Computed values

formula	space group	case	theory	remark	result
InGaZnO4	P2/m	Au on Ga's site, with its cations ordered, net spin 0 μB at charge 0 and 1 μB at charge -1	DD-r²SCAN	-	total mass-weighted distortion ΔQ (0/-1) 4.25 amu^½ Å; maximum displacement of any atom between the q = 0 and q = -1 geometries 0.22 angstrom
Ni_5 cluster on a 1T-HfS2 monolayer	-	not reacted with the substrate	rev-vdW-DF2	the same calculation in r2SCAN+rVV10 missed its lab check; rests on an intact structure that is metastable against reacting with the surface	energy of the heaped or upright form less the flat-lying form 1.93 eV
hydroxylated monoclinic ZrO2(-111), with 4.5 bridging OH per nm²	-	reaction Ru(tmm)(CO)3 → Ru(tmm)(CO)2* + CO (Ru(tmm)(CO)3 = tricarbonyl(trimethylenemethane)ruthenium) at a full inhibitor layer of butanethiol (bound by BuSH + OH* → C4H9S* + H2O; 3.0 per nm²), 1.33 nm² cell	HSE06-D3(BJ)//r²SCAN+rVV10	not checked against measurements	reaction energy from the separated reactants to the adsorbed products 1.01 eV
SiH2Cl2 adsorbed on (100)-oriented, Co/Si-terminated CoSi after predeposition of 20.5 Co atoms per nm²	-	in-plane cell area 1.17 nm²	rev-vdW-DF2	it may split as it lands	net charge of the adsorbed species by Bader analysis -0.01 e; Δφ on adsorption -0.83 eV; highest harmonic wavenumber of the adsorbate 2214 cm⁻¹